Calculated properties

Crystal, Symmetry, System, measured, Method, Remark, me* [m_0]
tetragonal K3SeO4F, I4/mcm, shear strain of +2.25% between the [100] and [001] directions, -, GGA-PBEsol, -, 0.66
Li6PO5I, F-43m, +3% biaxial strain in the (001) plane, -, LDA, -, 0.52
tetragonal ordered Ba0.25Sr0.75ZrO3, P-42m, -, -, TASK, -, 0.66
rhombohedral NaLi2Rh3Se6, R-3, -, -, HSE06, -, 0.31
rhombohedral titanium nitride bromide, R-3m, -0.75% biaxial strain parallel to (0001), -, r2SCAN+D3(BJ), -, 1.25
15R-SiC, R3m, -1.6% uniaxial strain along [1-100], "unstrained SiC (15R, R3m): electron mass 1 m_e", r²SCAN, -, 0.35
CdZnTe2, Pna21, -1.2% uniaxial strain along [001], -, r²SCAN, -, 0.10
hexagonal YTlSeTe, P-6m2, -, -, GGA-PBEsol, -, 0.70
2H-YCuO2, P63/mmc, -3% biaxial strain in the (0001) plane, -, r²SCAN, -, 0.70
orthorhombic Sc2S2Se, Immm, shear strain of +3% between the [001] and [100] directions, -, GLLB-SC, -, 0.49
SNAS (Sr3Al3Si2NbO14), -, -, -, GGA-PBEsol, doubtful, 2.24
monoclinic SbAs5S3Se6, Cm, uniaxial [100] strain of +3%, -, r2SCAN+D3(BJ), -, 0.19
cubic krypton, Fm-3m, external pressure of 4 GPa, "Kr (solid, Fm-3m) at ambient pressure: electron mass 0.5 m_e (from Wannier series of methyl iodide impurity, impurity absorption spectra)", r²SCAN, -, 0.38
monoclinic ordered Cs2Zn0.5Cd0.5SbH, Pm, -, -, r²SCAN, doubtful, 0.41
Ga2S2Te, I41md, +1% uniaxial strain along [100], -, LAK, doubtful: the cell may not be fully relaxed, 0.45
Ba3Ti2O7, Imm2, "-3% biaxial strain in the (010) plane, other dimensions held", -, GGA-PBEsol, -, 0.58